Task: estimate the HSEsol result for Sc₂Pd₉Te (space group P4/mmm, tetragonal).
Answer: density of electronic states g(E) within roughly 0.4 eV on either side of the Fermi level 0.383 states/eV per atom